wurtz-stannite Cu2MgSiSe4 by r2SCAN -> max. EO coefficient r_ij 1.46 pm/V, maximum electro-optic figure of merit n³r 28.5 pm/V, max. EO figure of merit n³r/ε_r (ε_r parallel to the field) 3.07 pm/V
KLiZnO2 in C2/m, for T = 300 K by r2SCAN -> frequency at which the normalised accumulated lattice thermal conductivity reaches 50% 74 cm^-1, frequency at which the normalised accumulated lattice thermal conductivity reaches 90% 166 cm^-1
GdNbO4 in C2/c by r2SCAN -> average linear thermal expansion coefficient at 300 K 10.9 10⁻⁶/K, average Gruneisen parameter at 300 K 1.75, isochoric temperature derivative of pressure at 300 K 4.4 MPa/K, ΔV_ZP/V_static 0.65 % of volume, V(300 K) 12.86 A^3/atom, crystal density (300 K) 6.76 g/cm³
post-titanite CaGe2O5 by r2SCAN -> root-mean-square displacement of Ca along one axis at 298 K 0.069 Å, root-mean-square displacement of Ge along one axis at 298 K 0.055 Å, root-mean-square displacement of O along one axis at 298 K 0.070 Å
BiCuSnS4 in Imma by HSE06 with spin–orbit coupling -> intrinsic S at 300 K -271 μV K⁻¹, intrinsic S at 600 K -146 μV K⁻¹, intrinsic S at 900 K -118 μV K⁻¹
wurtzite-derived Mg2SbN3 in Cmc21, Sb 3d5/2 core level by HSE06 -> core-level-to-VBM binding energy difference 525.27 eV
GeO in Pmn21 by HSE06 with spin–orbit coupling -> S_a (undoped, 900 K) -506 μV K⁻¹, Seebeck coefficient along b at zero doping and T = 900 K -73 μV K⁻¹, intrinsic Seebeck coefficient along the c axis at 900 K 285 μV K⁻¹
Ag2CuF6 in P21/c, for T = 300 K by r2SCAN -> frequency at which the normalised accumulated lattice thermal conductivity reaches 50% 50 cm^-1, frequency at which the normalised accumulated lattice thermal conductivity reaches 90% 187 cm^-1
Ca3Ge2As4 in P21/c, electron transport by r²SCAN with spin–orbit coupling (remark: The undoped crystal's own electrons and holes change the coefficient by 10 μV/K or more up to 10¹⁸ per cm³ at 900 K, and the second set's often at heavier doping and lower temperature too. Those values hang on the gap, and on giving electrons and holes the same relaxation time. r2SCAN usually makes a gap too narrow. In the DFT code and without spin-orbit coupling, HSE06 gives these bands a gap of 1.22 eV) -> Seebeck coefficient (1e+18 cm⁻³ doping, 300 K) -537 μV K⁻¹, Seebeck coefficient (1e+19 cm⁻³ doping, 300 K) -341 μV K⁻¹, Seebeck coefficient (1e+20 cm⁻³ doping, 300 K) -162 μV K⁻¹, Seebeck coefficient (1e+21 cm⁻³ doping, 300 K) -32 μV K⁻¹
Zr3C in R-3m by r2SCAN -> plasma frequency 3.5 eV, square root of the mean-square Fermi velocity 0.33 ×10⁶ m/s, electronic density of states N(E_F) for both spin directions 0.79 per eV per atom, electron–phonon coupling constant λ 0.67, λ_tr 0.68, median phonon energy weighted by α_tr²F(ω)/ω 12 meV
YGaTe3 in Ama2 by r²SCAN+rVV10 -> pressure coefficient of the highest-frequency mode 4.2 cm-1/GPa, Grüneisen parameter γ_i of the highest-wavenumber mode 0.31, min. Grüneisen γ (modes ≥ 50 cm-1) -0.4, bulk modulus 17 GPa
CaNbF6 in C2/m by r2SCAN -> shortest Nb–F distance 1.98 Å, shortest Ca–F distance 2.25 Å